Calculated properties

TlAl7P8S32 in P2, #3; HSE06+D3; formation energy -0.61 eV/atom
Pb7HgAl16Se16S16 in P2; HSEsol; formation energy -0.96 eV/atom